ordered W0.25Mo0.75 [P4/mmm, No. 123], H_i×, 32-atom supercell by GGA-PBEsol → near-Fermi-level density of states (DOS, window half-width ≈ 0.4 eV) 0.607 states/eV per atom
CsCl-type CaTl [Pm-3m], Hf substituting for Ca, 3.12% Hf by r2SCAN+D3(BJ) → near-Fermi-level density of states (DOS, window half-width ≈ 0.4 eV) 0.472 states/eV per atom
PtHg4 [Im-3m], Mg substituting for Hg, 25% Mg by GGA-PBE → near-Fermi-level density of states (DOS, window half-width ≈ 0.4 eV) 0.209 states/eV per atom
Hf2ZrTiN4 (hafnium zirconium titanium nitride) [Pmmm, No. 47], C_N (next to 4 Hf and 2 Ti), 6.25% C doping by GGA-PBE → near-Fermi-level density of states (DOS, window half-width ≈ 0.4 eV) 0.328 states/eV per atom
Co2PdNiGe4 (cobalt palladium nickel germanide) [Pm, No. 6], Cu_Co (6-fold site), 12.5% Cu doping by r2SCAN meta-GGA → near-Fermi-level density of states (DOS, window half-width ≈ 0.4 eV) 0.326 states/eV per atom
SnZrS2Se2, sheet by DFT-LDA (remark: doubtful) → near-Fermi-level density of states (DOS, window half-width ≈ 0.4 eV) 0.184 states/eV per atom
Hf5Zr2N7 [R-3m], Pb substituting for Hf (site 2 of 3), 20% Pb by r2SCAN meta-GGA → near-Fermi-level density of states (DOS, window half-width ≈ 0.4 eV) 0.194 states/eV per atom
Sr3Li [Fm-3m] by GGA-PBEsol → near-Fermi-level density of states (DOS, window half-width ≈ 0.4 eV) 1.120 states/eV per atom, direction-averaged ρλ 23.20 10⁻¹⁶ Ω m², mixing energy relative to Sr and Li in the Im-3m structure 93.55 meV per atom